DFT (r2SCAN) predicts that Mn GB diffusion in bcc Mo (along the Σ3(111)[1-10] STGB) (remark: this method missed its lab check) has an energy of substitutional Mn relative to the lowest-energy Mn configuration there of 0.00 eV, an E(Mn_Mo + V_Mo pair) − E(most stable Mn state there) of 0.82 eV and an energy penalty for Mn as an interstitial or interstitialcy relative to its most stable state there of 0.11 eV.